When substitutional palladium on the zirconium site (Pd_Zr) in monoclinic ZrO2 (P21/c) (net magnetization 1 μB (q = -1), 0 μB (q = -2), metastable geometry for q = -2) is calculated with HISS (remark: a lower electronic state was found; such values missed their lab check), the vertical emission energy for radiative electron capture at charge state -1 is 1.34 eV and the vertical optical transition energy for electron ionization at q = -2 is 3.64 eV.
When a Ga atom (with a share of the trapped electrons; neighbours O at 1.85, 1.92 and 1.94 Å; nearest metal Ga at 2.47 Å; 3.11 Å from the defect) at interstitial H (charge -1; as a hydroxyl; nearest metals Ga at 2.6 Å, In at 2.7 Å, Ga at 2.8 Å, Ga at 3.1 Å and Ga at 3.2 Å) in amorphous In-Ga oxide (In:Ga = 1:5) is calculated with r²SCAN (remark: such values missed their lab check; a learned potential made the glass; metals trap two of the electrons, and in HSE06 such forms are almost never as stable as charge +1; includes a lasting rearrangement of the glass), the ⁷¹Ga quadrupolar coupling constant C_Q is -27.0 MHz and the quadrupolar asymmetry is 0.37.
We ran r²SCAN on the oxygen monovacancy in the near-interface region of HfO2/SiO2 on (001) Si0.75Ge0.25 under Si-matched in-plane strain (1.3 Å into the amorphous SiO2 from interface 1, the upper (001) face of Si0.75Ge0.25 against SiO2, at a site bonded to 2 Si, Fermi level at the VBM of Si0.75Ge0.25, against O2 molecules) (remark: one site in one model; not checked against measurements) and found that its ΔEf, charge state 0 is 5.83 eV.
We ran r²SCAN+rVV10 on hexafluorobutadiene adsorbed on Si(100)-(2×1), with one F on each dimer atom (molecular adsorption, coverage 0.85 nm⁻²) (remark: not checked against measurements; at best metastable, as a reacted form is lower in r2SCAN+rVV10) and found that its adsorption energy (negative if bound) is -0.45 eV.
We ran HSE06 on r²SCAN geometries on an O atom (bonded to 3 In and 1 Ga; 3.79 Å from the defect) at an O vacancy with one H 2.3 Å away (charge -1; as H on metal; the missing O was bonded to 3 In; the metals nearest to the vacant site are In at 1.3 Å, In at 2.0 Å, In at 2.5 Å, In at 3.7 Å and In at 3.8 Å) in amorphous oxide of In and Ga in the atomic ratio 3:1 (remark: such values missed their lab check; a learned potential made the glass; the structure isn't a minimum in HSE06; it may ionize in a larger cell; metals trap two of the electrons, and in HSE06 such forms are almost never as stable as charge +1) and found that its NQCC C_Q for ¹⁷O is 2.85 MHz.
We ran HSE06 on wurtzite GaN with As on 4.17% of the anion sites (stress-free, Ga48N46As2 cell) (remark: not checked against measurements) and found that its unit-cell parameter a is 3.218 Å and its lattice constant c is 5.231 Å.
We ran rev-vdW-DF2 on atomic I adsorbed on Rh(111) precovered with 11.9 F per nm² (1.01 nm² cell) and found that its d(I_ads–Rh_surf), shortest is 2.58 Å.
We ran r²SCAN with a full core hole on an O atom (neighbours In at 2.10 Å (which has 5 O), In at 2.15 Å (5 O), In at 2.21 Å (5 O), In at 2.52 Å (6 O); 2.56 Å from the defect) at an O vacancy (charge 0; the missing O was bonded to 3 In; nearest metals In at 1.5 Å, In at 2.1 Å, In at 2.5 Å, Zn at 2.8 Å and Zn at 3.3 Å) in In-Ga-Zn oxide (amorphous, 4:2:3 metal atomic ratio) (spectral broadening 1 eV, measured ZnO peak used as the energy calibration standard) (remark: such values missed their lab check; a learned potential made the glass) and found that its O K-edge XANES onset energy at σ = 0.25 Mb is 530.71 eV, its O K-edge XAS centroid (528–548 eV) is 538.43 eV, its energy of the 1st of 4 peaks in the oxygen K-edge X-ray absorption spectrum is 533.2 eV, its O K-edge photoabsorption peak location (no. 2 of 4) is 535.0 eV, its position of the 3rd of 4 oxygen K-edge X-ray absorption peaks is 540.2 eV and its energy of the 4th of 4 peaks in the oxygen K-edge X-ray absorption spectrum is 545.9 eV.